Computed values

yttrium gold silicide Y<sub>3</sub>Au<sub>2</sub>Si<sub>3</sub> [Cmcm] by r2SCAN => J<sub>s</sub> 0.079 T, spin polarization ratio at the Fermi level 22 %
gadolinium iron cobalt silicide Gd<sub>2</sub>FeCoSi<sub>2</sub> [P-4m2] by r2SCAN => J<sub>s</sub> 1.54 T, spin polarization ratio at the Fermi level 22 %
CrP2O7 [C2] by r²SCAN+U => J<sub>s</sub> 0.21 T, spin polarization ratio at the Fermi level 100 %
intermetallic Y<sub>3</sub>Fe<sub>7</sub>Al<sub>2</sub> [R-3m] by r2SCAN => J<sub>s</sub> 0.79 T, spin polarization ratio at the Fermi level -32 %